compound  space group  case  theory  remark  result
InGaZnO4  #10  nearest-neighbor V_Zn–Ga_Zn pair, Ga and Zn ordered in rows, charge -1, atom: O with 3 In at 2.09 to 2.10 Å, 2.0 Å from the defect  r2SCAN ΔSCF  such values missed their lab check  O 1s BE shift referenced to the same crystallographic site in the pristine host -1.17 eV; O 1s core-level shift with respect to the site-averaged pristine bulk value -1.41 eV; O 1s BE shift due to initial-state effects, relative to the same lattice site in the pristine bulk -1.12 eV; core-hole screening component of the oxygen 1s XPS chemical shift vs. the same crystallographic site in the defect-free crystal -0.05 eV
amorphous SiO2 with a methylated surface, used as a model of SiOCH, having 2.8 Si-CH3 and 1.4 OH per square nanometer  -  inhibitor layer of HCOOH (bound by HCOOH + OH* → CHO2* + H2O), 1.45 nm² surface unit cell  HSE06-D3(BJ)//r2SCAN+rVV10  r2SCAN+rVV10 missed its lab check on layers' densities and losses; one patch of a glass that a learned potential made; the slab may have a lower form  reaction energy per additional molecule on increasing the coverage from 0 to 0.7 nm⁻² 0.08 eV
amorphous HfO2 with 6.7 OH per nm²  -  reaction O-[C6H11]* + Ru(EtCp)2 → O-Ru(EtCp)* + [C6H11]EtCp (Ru(EtCp)2 = bis(ethylcyclopentadienyl)ruthenium) at a full inhibitor layer of 3-hexyne (bound by hexyne + H* → C6H11*; 2.5 per nm²), less one molecule per cell,, 1.19 nm² cell  HSE06-D3(BJ)//r2SCAN+rVV10  not checked against measurements; crowded by its periodic images; one patch of a glass that a learned potential made  activation barrier relative to the adsorbed state 3.85 eV
Ru(cymene)(chd) adsorbed on Ru(10-15)  -  chd: 1,3-cyclohexadiene, cymene: p-cymene  RPBE//rev-vdW-DF2  the same calculation in rev-vdW-DF2 missed its lab check  adsorption energy (negative values indicate binding) -2.05 eV; formation energy referenced to solid Ru and gas-phase CH4 and H2 16.29 eV